AM05 gives MoAs2 [C2/m] (+3.6% isotropic strain within the (001) plane) a density of states within about 0.2 eV of the Fermi level of 0.481 states/eV per atom.
DFT (PBEsol) predicts that Pd5Co [P-6m2] has a net moment of 0.61 μB per atom.